Formula & Symmetry & Method & B–O nearest-neighbor distance [Å] & Mo–O nearest-neighbor distance [Å] & Pr–O nearest-neighbor distance [Å] \\
\hline
Pr2MoB2O9 & P-1 & DFT (r2SCAN) & 1.35 & 1.75 & 2.39 \\